{"compound": "Ni substituting for W at the (211) twin boundary in C11b WSi2", "system": "substituting on the most compressed W site, one solute atom per 0.85 nm²", "method": "r2SCAN meta-GGA", "remark": "not checked against measurements", "segregation energy from substitutional solution in the WSi2 bulk (negative when the solute is bound) [eV]": -0.66}
{"compound": "Ti replacing W at the coincidence heterointerface of the tetragonal polymorph of WSi2, (110) face, and the N-terminated (111) face of TiN", "system": "1 solute per 0.71 nm², 4:9 surface unit cell match, twist angle 0.2°, TiN strain 1.2% and 0.4%", "method": "r2SCAN meta-GGA", "remark": "not checked against measurements; an idealized interface, with no sites tried inside the TiN", "min E_seg vs. substitutional solute in bulk WSi2 (E_seg < 0: segregation favored) [eV]": -2.30}
{"compound": "Cu substituting for W at the coincidence interface of tetragonal WSi2(110) with Si-terminated 3C-SiC(111)", "system": "substituting for W 1.3 Å from the interface plane, one solute atom per 0.71 nm², matched at 4:9 surface cells, rotated by 0.2°, SiC strained by -1.7% and -2.5%", "method": "r2SCAN meta-GGA", "remark": "not checked against measurements; an idealized interface, with no sites tried inside the SiC", "segregation energy from substitutional solution in the WSi2 bulk (negative when the solute is bound) [eV]": -1.99}